Calculated properties

Compound, Case, Functional, Remark, Result
the reaction Sc(Me-amd)Cp2* → ScCp2* + Me-amd* on Al/Sc-terminated Al3Sc(111) precovered with 2.5 CH3CH(CH2)CH3 per nm², "2.03 nm² cell, Me-amd: N,N'-dimethylacetamidinate", harmonic transition-state theory on RPBE//rev-vdW-DF2, "the barrier may be far too high, as the path may not begin at the reactant's lowest pose; may be too fast, as any rise to the separated fragments isn't counted; the reactant is unbound in this method, so this means little", log10 of the forward rate constant in s⁻¹ (200 °C) -28.5; log10 of the forward rate constant in s⁻¹ (300 °C) -21.7; log10 of the forward rate constant in s⁻¹ (400 °C) -17.0
a bilayer of ZrSSe (Se-Zr-S from the bottom) on GaSe in AbbA CbA stacking, "sites lettered from the bottom, anions in capitals, strained to a common lattice", optB86b-vdW, not checked against measurements; sensitive to the choice of valence shells, energy relative to AbbA BaC stacking -18.63 meV per unit cell; interlayer spacing between the facing atomic planes 3.058 Å
adsorbate-free β-Ga2O3(010) surface, "band of the C-H stretch of CH3 bonded to Si (mixed with the antisymmetric C-H stretch of CH3 bonded to N; one mode per cell) at the reacting site after the step SiMe3(NMe2) → SiMe3* + NMe2*, 1.4 nm² cell", rev-vdW-DF2, such values missed their lab check in r2SCAN+rVV10; the product may have lower forms, harmonic wavenumber 2970 cm-1
amorphous Ga-Zn oxide (Ga:Zn = 1:1), "Ga atom (bonded to 4 O; 3.46 Å from the defect) at an O vacancy with one H 2.4 Å away (charge -1; as H on metal; the missing O was bonded to 1 Ga and 2 Zn; the metals nearest to the vacant site are Ga at 1.4 Å, Zn at 1.6 Å, Zn at 1.7 Å, Ga at 3.3 Å and Ga at 3.4 Å)", r2SCAN, such values missed their lab check; a learned potential made the glass; metals trap two of the electrons, quadrupole coupling C_Q of ⁷¹Ga 20.7 MHz; field-gradient asymmetry η 0.18